DFT results

Calculations on Ti2IrAl3 [P63/mmc] with r2SCAN+SOC yield a Ti orbital magnetic moment (spin quantization axis along c) of -0.022 Bohr magnetons, an Ir orbital magnetic moment (spin quantization axis along c) of -0.011 Bohr magnetons and an orbital magnetic moment of iridium with spins along the a axis of 0.014 Bohr magnetons.
Calculations on moskvinite YNa$_{2}$KSi$_{6}$O$_{15}$ (at 300 K) with DFT (r2SCAN) yield a heat-capacity-weighted phonon–phonon linewidth in per cent of frequency of 2.3.
Calculations on the 189Os Mössbauer spectrum of Ag5Os2Cl12 [P-1] with r2SCAN+rVV10 yield an Os quadrupole coupling constant of 55.75 mm/s, a principal component of the electric field gradient at the osmium site of 78.3 ×10²¹ V/m² and a η of the EFG at Os of 0.10.
With r2SCAN+U, we obtain for a random alloy of MgV$_{0.5}$Cr$_{1.5}$O$_{4}$ [Fd$\bar{3}$m] a total spin moment per atom of 0.00 μB per atom.
With DFT (r2SCAN), we obtain for BaMg$_{2}$Zn intermetallic [R3m] a magnitude of the Zn quadrupole coupling constant of 13.4 MHz and a frequency of the uppermost Zn NQR line of 4.02 MHz.
Calculations on electrons in Bi$_{2}$TeI [R$\bar{3}$m] with r2SCAN+SOC (remark: The undoped crystal's own electrons and holes change the coefficient by 10 μV/K or more up to 10²⁰ per cm³ at 300 K, up to 10²⁰ at 600 K and up to 10²⁰ at 900 K, and the second set's often at heavier doping and lower temperature too. Those values hang on the overlap, and on giving electrons and holes the same relaxation time. r2SCAN can close a real gap. HSE06 gives these bands no gap) yield a thermoelectric power at 300 K and a carrier density of 1e+18 cm⁻³ of -9 μV/K and a thermoelectric power at 300 K and a carrier density of 1e+21 cm⁻³ of -9 μV/K.
When ZrCl3 (P63/mcm) is measured, a = 6.36 Å (β-TiCl3 type, X-ray diffraction). Calculations on the zirconium chloride ZrCl$_{3}$ [P6$_{3}$/mcm] with MS2 yield an a-axis length of 6.753 Å and a unit-cell parameter c of 6.045 Å.
Calculations on RhF4 [Fdd2] with DFT (r2SCAN) yield a single-axis rms displacement u$_{rms}$ (Rh, 0 K) of 0.035 Å and a single-axis rms displacement u$_{rms}$ (F, 0 K) of 0.064 Å.
Calculations on La2CeNiPt2Sn3 [Amm2] with DFT (r2SCAN) yield a principal component of the electric field gradient at the platinum site of 38.6 ×10²¹ V/m² and a η of the EFG at Pt of 0.11.
Calculations on substitutional gadolinium on the silicon site in beta-Si$_{3}$N$_{4}$ with hybrid DFT (HSE06) (remark: 4f levels left out) yield a (0/−) thermodynamic transition level above the valence band edge of 0.90 eV and a (0/−) thermodynamic transition level below the conduction band edge of 4.87 eV.
Calculations on C$_{18}$H$_{16}$ [P2$_{1}$/c] with r2SCAN+rVV10 shifted to the HSE06 gap yield a real refractive index (589 nm) of 2.62.
With r2SCAN+rVV10 with HSE06 band edges, we obtain for R$\bar{3}$m bismuth telluride (0001) with an Ibam silicon diselenide (100) overlayer a valence band offset ΔE$_{v}$ (positive if lower in Bi$_{2}$Te$_{3}$) of -0.97 eV and a conduction band offset ΔE$_{c}$ (positive if lower in Bi$_{2}$Te$_{3}$) of 1.60 eV.
Calculations on the lanthanum iridium gold nitride La$_{5}$IrAu$_{2}$N [Cmc2$_{1}$] with DFT (r2SCAN) yield a principal component of the electric field gradient at the iridium site of -6.92 ×10²¹ V/m², a η of the EFG at Ir of 0.26, a magnitude of the Ir quadrupole coupling constant of 136 MHz and a frequency of the uppermost Ir NQR line of 69.0 MHz.
Calculations on substitutional sulfur on the fluorine site in BaZnCO$_{3}$F$_{2}$ [P6$_{3}$/m] (in the growth that favours it most) with r2SCAN with HSE06 band edges (remark: further charges may be stable) yield a formation energy in the +2 charge state with the Fermi level at the valence band maximum of -0.33 eV.
Calculations on the cesium copper mercury chloride Cs$_{2}$Cu$_{2}$HgCl$_{6}$ [C2/m] with r2SCAN+rVV10 yield a principal component of the electric field gradient at the mercury site of 8.05 ×10²¹ V/m², a η of the EFG at Hg of 0.13, a magnitude of the Hg quadrupole coupling constant of 75.3 MHz and a frequency of the uppermost Hg NQR line of 37.8 MHz.
With DFT (r2SCAN), we obtain for the Mössbauer signal from 193Ir nuclei in IrPdRhS₄ [Imma] a quadrupole splitting (QS) at the Ir site of -1.74 mm/s, a principal component of the electric field gradient at the iridium site of -11.2 ×10²¹ V/m² and a η of the EFG at Ir of 0.20.